Calculations on the gas-phase reaction BMe(NH2)2 → B(NH2)2 + Me with CCSD(T)//PBE0-D3(BJ) (remark: not checked against measurements) yield a bond dissociation enthalpy at 298 K of 435.6 kJ/mol.

Calculations on the gas-phase reaction RhCp(CO)(PH3) → RhCp(CO) + PH3 with ωB97M(2)//PBE0-D3(BJ) (remark: not checked against measurements; a ground state's spin is unsure) yield a bond dissociation enthalpy at 298 K of 213.0 kJ/mol.

With ωB97M-V//PBE0-D3(BJ), we obtain for the gas-phase reaction SiF3Br → SiF3 + Br a bond dissociation enthalpy at 298 K of 412.1 kJ/mol, a Gibbs energy of reaction at 298 K and 1 bar of 371 kJ/mol, a Gibbs energy of reaction at 500 K and 1 bar of 343 kJ/mol and a Gibbs energy of reaction at 700 K and 1 bar of 315 kJ/mol.

Calculations on the gas-phase reaction Zn(OH)2 → Zn(OH) + OH with ωB97M-V//PBE0-D3(BJ) (remark: not checked against measurements) yield a bond dissociation enthalpy at 298 K of 410.1 kJ/mol, a Gibbs energy of reaction at 298 K and 1 bar of 367 kJ/mol, a Gibbs energy of reaction at 500 K and 1 bar of 337 kJ/mol and a Gibbs energy of reaction at 700 K and 1 bar of 308 kJ/mol.

With r²SCAN-D4//PBE0-D3(BJ), we obtain for the gas-phase reaction BMeCl2 → BCl2 + Me (remark: not checked against measurements) a bond dissociation enthalpy at 298 K of 409.3 kJ/mol.

Calculations on the gas-phase reaction MgCp(NEtMe) → MgCp + NEtMe with r²SCAN-D4//PBE0-D3(BJ) (remark: not checked against measurements) yield a bond dissociation enthalpy at 298 K of 262.2 kJ/mol.

Calculations on the gas-phase reaction Rh(Me-amd)3 → Rh(Me-amd)2 + Me-amd (Me-amd: N,N'-dimethylacetamidinato) with ωB97M-V//PBE0-D3(BJ) (remark: not checked against measurements) yield a bond dissociation enthalpy at 298 K of 235.6 kJ/mol, a Gibbs energy of reaction at 298 K and 1 bar of 173 kJ/mol, a Gibbs energy of reaction at 500 K and 1 bar of 128 kJ/mol and a Gibbs energy of reaction at 700 K and 1 bar of 83 kJ/mol.

Calculations on the gas-phase reaction Ti(MeCp)I3 → Ti(MeCp)I2 + I with r²SCAN-D4//PBE0-D3(BJ) yield a bond dissociation enthalpy at 298 K of 232.2 kJ/mol.

With r²SCAN-D4//PBE0-D3(BJ), we obtain for the gas-phase reaction Ru(EtCp)Et(CO)2 → Ru(EtCp)(CO)2 + Et (remark: not checked against measurements) a bond dissociation enthalpy at 298 K of 200.9 kJ/mol.

With PBE0-D3(BJ), we obtain for the gas-phase reaction TiCl3(SH) → TiCl3 + SH (remark: not checked against measurements) a bond dissociation enthalpy at 298 K of 266.1 kJ/mol and a reaction entropy at 298 K and 1 bar of 142 J/(mol K).

With CCSD(T)//PBE0-D3(BJ), we obtain for the gas-phase reaction TeClI → TeCl + I (remark: spin-orbit coupling is treated only roughly) a bond dissociation enthalpy at 298 K of 152.7 kJ/mol.

Calculations on the gas-phase reaction Zr(OMe)3(OEt) → Zr(OMe)2(OEt) + OMe with PBE0-D3(BJ) (remark: not checked against measurements) yield a bond dissociation enthalpy at 298 K of 447.1 kJ/mol and a reaction entropy at 298 K and 1 bar of 182 J/(mol K).

Calculations on the gas-phase reaction AlMe2(NHtBu) → AlMe2 + NHtBu with r²SCAN-D4//PBE0-D3(BJ) (remark: not checked against measurements) yield a bond dissociation enthalpy at 298 K of 399.8 kJ/mol.

Calculations on the gas-phase reaction Si(SiMe3)Cl3 → SiCl3 + SiMe3 with ωB97M-V//PBE0-D3(BJ) in PySCF yield a bond dissociation enthalpy at 298 K of 354.2 kJ/mol.

Calculations on the gas-phase reaction LaCl2(OtBu) → LaCl2 + OtBu with ωB97M-V//PBE0-D3(BJ) (remark: not checked against measurements) yield a bond dissociation enthalpy at 298 K of 504.5 kJ/mol, a Gibbs energy of reaction at 298 K and 1 bar of 456 kJ/mol, a Gibbs energy of reaction at 500 K and 1 bar of 419 kJ/mol and a Gibbs energy of reaction at 700 K and 1 bar of 382 kJ/mol.

With PBE0-D3(BJ), we obtain for the gas-phase reaction NbI3 → NbI2 + I (remark: not checked against measurements) a bond dissociation enthalpy at 298 K of 284.0 kJ/mol and a reaction entropy at 298 K and 1 bar of 120 J/(mol K).

With ωB97M(2)//PBE0-D3(BJ), we obtain for the gas-phase reaction TiF2(OH)2 → TiF2(OH) + OH (remark: not checked against measurements) a bond dissociation enthalpy at 298 K of 442.1 kJ/mol.

With ωB97M-V//PBE0-D3(BJ), we obtain for the gas-phase reaction InCl3(OH2) → InCl3 + H2O (remark: this method missed its lab check) a bond dissociation enthalpy at 298 K of 79.6 kJ/mol, a Gibbs energy of reaction at 298 K and 1 bar of 43 kJ/mol, a Gibbs energy of reaction at 500 K and 1 bar of 18 kJ/mol and a Gibbs energy of reaction at 700 K and 1 bar of -7 kJ/mol.

Calculations on the gas-phase reaction SiF3(NMe2) → SiF3 + NMe2 with ωB97M(2)//PBE0-D3(BJ) (remark: not checked against measurements) yield a bond dissociation enthalpy at 298 K of 445.6 kJ/mol.

Calculations on the gas-phase reaction Ru(CO)4(OH2) → Ru(CO)3(OH2) + CO with r²SCAN-D4//PBE0-D3(BJ) (remark: this method missed its lab check) yield a bond dissociation enthalpy at 298 K of 120.1 kJ/mol.

Calculations on the gas-phase reaction Ir(thd)3 → Ir(thd)2 + thd (thd: 2,2,6,6-tetramethyl-3,5-heptanedionato) with ωB97M-V//PBE0-D3(BJ) (remark: not checked against measurements) yield a bond dissociation enthalpy at 298 K of 340.5 kJ/mol, a Gibbs energy of reaction at 298 K and 1 bar of 264 kJ/mol, a Gibbs energy of reaction at 500 K and 1 bar of 210 kJ/mol and a Gibbs energy of reaction at 700 K and 1 bar of 157 kJ/mol.

With r²SCAN-D4//PBE0-D3(BJ), we obtain for the gas-phase reaction Zn(CH2SiMe3)Cl → ZnCl + CH2SiMe3 (remark: the same calculation in ωB97M-V missed its lab check) a bond dissociation enthalpy at 298 K of 297.4 kJ/mol.

Calculations on the gas-phase reaction InH2(NiPr2) → InH2 + NiPr2 with r²SCAN-D4//PBE0-D3(BJ) (remark: not checked against measurements) yield a bond dissociation enthalpy at 298 K of 236.9 kJ/mol.

Calculations on the gas-phase reaction Hf(NMe2)4(SMe2) → Hf(NMe2)4 + Me2S with ωB97M-V//PBE0-D3(BJ) (remark: not checked against measurements) yield a bond dissociation enthalpy at 298 K of 41.4 kJ/mol, a Gibbs energy of reaction at 298 K and 1 bar of -14 kJ/mol, a Gibbs energy of reaction at 500 K and 1 bar of -51 kJ/mol and a Gibbs energy of reaction at 700 K and 1 bar of -88 kJ/mol.

Calculations on the gas-phase reaction Ti(CH2Ph)(NMe2)3 → Ti(NMe2)3 + CH2Ph with ωB97M-V//PBE0-D3(BJ) (remark: unsure, as CCSD(T) disagrees) yield a bond dissociation enthalpy at 298 K of 231.2 kJ/mol, a Gibbs energy of reaction at 298 K and 1 bar of 173 kJ/mol, a Gibbs energy of reaction at 500 K and 1 bar of 132 kJ/mol and a Gibbs energy of reaction at 700 K and 1 bar of 91 kJ/mol.

With ωB97M(2)//PBE0-D3(BJ), we obtain for the gas-phase reaction SeH(iPr) → SeH + iPr a bond dissociation enthalpy at 298 K of 263.2 kJ/mol.

With ωB97M-V//PBE0-D3(BJ), we obtain for the gas-phase reaction InMe2(OPh) → InMe2 + OPh (remark: not checked against measurements) a bond dissociation enthalpy at 298 K of 284.0 kJ/mol, a Gibbs energy of reaction at 298 K and 1 bar of 232 kJ/mol, a Gibbs energy of reaction at 500 K and 1 bar of 193 kJ/mol and a Gibbs energy of reaction at 700 K and 1 bar of 155 kJ/mol.

Calculations on the gas-phase reaction HfCl3(OtBu) → HfCl2(OtBu) + Cl with r²SCAN-D4//PBE0-D3(BJ) (remark: not checked against measurements) yield a bond dissociation enthalpy at 298 K of 511.6 kJ/mol.

With ωB97M-V//PBE0-D3(BJ), we obtain for the gas-phase reaction MnCp(CO)2(NH3) → MnCp(CO)2 + NH3 (remark: this method missed its lab check; unsure, as CCSD(T) disagrees; a ground state's spin is unsure) a bond dissociation enthalpy at 298 K of 98.3 kJ/mol, a Gibbs energy of reaction at 298 K and 1 bar of 46 kJ/mol, a Gibbs energy of reaction at 500 K and 1 bar of 11 kJ/mol and a Gibbs energy of reaction at 700 K and 1 bar of -23 kJ/mol.

With ωB97M-V//PBE0-D3(BJ), we obtain for the gas-phase reaction GaH2(NiPr2) → GaH2 + NiPr2 (remark: not checked against measurements) a bond dissociation enthalpy at 298 K of 328.9 kJ/mol, a Gibbs energy of reaction at 298 K and 1 bar of 275 kJ/mol, a Gibbs energy of reaction at 500 K and 1 bar of 238 kJ/mol and a Gibbs energy of reaction at 700 K and 1 bar of 202 kJ/mol.

Calculations on the gas-phase reaction LuBr3 → LuBr2 + Br with ωB97M(2)//PBE0-D3(BJ) (remark: not checked against measurements) yield a bond dissociation enthalpy at 298 K of 432.0 kJ/mol.

With ωB97M-V//PBE0-D3(BJ), we obtain for the gas-phase reaction GaH2(OH) → GaH(OH) + H (remark: not checked against measurements) a bond dissociation enthalpy at 298 K of 329.9 kJ/mol, a Gibbs energy of reaction at 298 K and 1 bar of 295 kJ/mol, a Gibbs energy of reaction at 500 K and 1 bar of 271 kJ/mol and a Gibbs energy of reaction at 700 K and 1 bar of 247 kJ/mol.